DFT results

r²SCAN+rVV10 gives KO₂Sb (Pbcm, No. 57) a formation energy of -1.7 eV/atom.
DFT-r2SCAN gives HoO₃Ti (Pnma, No. 62) a formation energy of -3.6 eV/atom.